First-principles data

Within MACE-MPA-0 (machine-learned potential), CNTa2W2 (P2/m) (-0.75% uniaxial strain along [100]) is found to have an energy relative to the unstrained cell of 0.703 meV/atom and a uniaxial stress, positive in tension of -2.282 GPa. alpha-quartz O2Si (P3221) (-4.5% biaxial strain in the (0001) plane, other dimensions held) was studied in HSEsol, where its calculated band gap equals 7.86 eV. In the lab, unstrained O2Si (quartz, P3121) shows a band gap of 9.0 eV (approximate). ordered AlP0.25As0.75 (Pm) was studied in PBE+D3(BJ), where its mean electron mass equals 0.30 electron masses. Within HSE06@PBE, beta-N4Si3 (+0.8% uniaxial strain along [0001]) is found to have a calculated band gap of 5.54 eV. Experimentally, unstrained N4Si3 (amorphous) has a band gap of 5.0 eV (298 K). Within PET-MAD-S 1.6 (machine-learned potential), AlGaInN3 (P3m1) is found to have a bulk modulus of 175 GPa. Within WC, HfO6Pb2Zr (R3m) (-0.8% uniaxial strain along [0001]) is found to have a hole mass (harmonic mean over directions) of 0.833 m_e. Within PBE, ordered TiGa0.25Al0.75 (Pmmm) (+0.5% biaxial strain in the (010) plane) is found to have a volume of 16.2 Å³ per atom. Within PBEsol, ordered Ge0.75Si0.25O2 (P2/m) is found to have an energy of formation of -2.03 eV per atom.